Computed values

We ran PBE0-D3(BJ)/SMD//B3LYP-D4 on acid hydrolysis of the Si–N bond in the silicon nitride cluster model Si(NH₂)₂F-NHSiH₃ by H₃O⁺ in aqueous solution (with 6 extra explicit water molecules and 1 M etchant, via an associative route) (remark: this method missed its lab check) and found that its G_rel of the product complex (25 °C, reference: infinitely separated reactants) is -95.2 kJ/mol.